Calculated properties

According to GGA-PBEsol, tetragonal Au4RhSc5 (space group P4/mmm) (remark: without LO-TO splitting) has a maximum zone-center phonon frequency (no LO-TO splitting) of 272 cm⁻¹.

According to r²SCAN+SOC, a Li-for-Zn substitution in tetragonal Zn4PdPt2 (space group I4/mmm) (1/16 substitution) has a density of states within about 0.4 eV of the Fermi energy of 0.271 states/eV per atom.

At the HSE06 hybrid DFT level, As substituting for N (4-fold site) in Ca2VN3 (space group Cmc21) (1 in 18) shows a unit-cell parameter a of 10.73 Å, a unit-cell parameter b of 6.382 Å, a c-axis lattice parameter of 5.431 Å, a doped-site bond distance d_avg, averaged over the 2 nearest neighbours of 2.395 Å and a relative change in mean atomic volume of 3.446 %.

According to r²SCAN+SOC, a Bi-for-Ti substitution in hexagonal ZnTi2N (space group P63/mmc) (25% Bi doping) has a density of states within about 0.4 eV of the Fermi energy of 0.440 states/eV per atom.

According to DFT-LDA, the (101) surface of PtIn4 (space group P4/nbm) (8.5 Å film) (remark: doubtful: it includes the strain energy of another functional's geometry) has a surface energy σ of 0.83 J/m^2.

According to WC, tetragonal Ga2BaGe2 (100) (space group I4/mmm) (film thickness 8.9 Å) has a density of states within about 0.2 eV of the Fermi energy of 0.394 states/eV per atom.

According to HISS, a Li-for-Pd substitution (site 1 of 4) in tetragonal Ag2Pd9Cr (space group P4/mmm) (1/18 substitution) (remark: not the ground state) has a density of states within about 0.4 eV of the Fermi energy of 0.345 states/eV per atom, a near-E_F spin polarization of 21.28 %, a cell spin magnetic moment of 4.937 μ_B and a maximum local spin moment of 3.685 μ_B.

At the GGA-PBEsol level, a neutral S vacancy defect (6-fold site) in a sheet of Sb2STe2 (simulation box of 40 atoms) (remark: doubtful) shows an E_vac − E_CBM of 4.53 eV.

According to r2SCAN meta-GGA, an Al-for-B substitution in CrB-type NbB (1/14 substitution) has a unit-cell parameter a of 3.330 Å, a unit-cell parameter b of 8.818 Å, a c-axis lattice parameter of 3.210 Å, a doped-site bond distance d_avg, averaged over the 2 nearest neighbours of 2.105 Å and a relative change in mean atomic volume of 3.163 %.

According to r2SCAN meta-GGA, triclinic PbSn2Si3C4Ge2 (space group P1) has an E_form of 0.60 eV atom⁻¹.

At the r2SCAN meta-GGA level, Hg substituting for Ag in trigonal silver fulminate (AgNCO) (space group R-3) (1 in 6) shows a c-axis lattice parameter of 5.718 Å, a doped-site bond distance d_avg, averaged over the 2 nearest neighbours of 2.798 Å and a relative change in mean atomic volume of -0.377 %.

According to HSE06 hybrid DFT, Ga substituting for Al (next to 5 Al and 6 Cu) in η2-AlCu (space group C2/m) (1 in 15) (remark: doubtful) has a density of states within about 0.4 eV of the Fermi energy of 0.158 states/eV per atom.

At the HISS level, rhombohedral ZnCdMg2Te4 (11-20) (space group R3m) (film thickness 4.5 Å) shows a theoretical E_g^dir of 3.579 eV.

At the HSE06 hybrid DFT level, a Sb-for-Si substitution (site 4 of 4) in tetragonal W3NbSi8 (space group P4/mmm) (1/32 substitution) (remark: doubtful: it includes the strain energy of another functional's geometry) shows a ΔE_sub of 1.55 eV.

According to r²SCAN+D3(BJ), tetragonal Sn3GaPd2Sc6 (space group I4mm) has an E_form of -0.73 eV atom⁻¹.

At the r2SCAN meta-GGA level, a Pb-for-Pd substitution (site 3 of 3) in trigonal Pd3HfTe7Se (space group P3m1) (1/9 substitution) shows a density of states within about 0.4 eV of the Fermi energy of 0.376 states/eV per atom.